First-principles data

| formula | case | functional | remark | reaction energy of ligand uptake [eV] |
|---|---|---|---|---|
| surface-fluorinated monoclinic ZrO2(-111) (F coverage: 18.0 atoms/nm²) | reaction Zr(OiPr)2* + F* + iPrOH(g) → Zr(OiPr)3* + HF(g) at a top Zr atom (originally bonded to 6 F; already out on the surface, 6.4 Å from its lattice site), in a rebuilt form of the surface, 1.33 nm² cell | ωB97M-V//r2SCAN+rVV10 | not checked against measurements; includes a rearrangement of the surface; the surface has many rebuilt forms, and lower ones may exist; the surface is metastable, as it has a lower form | 0.01 |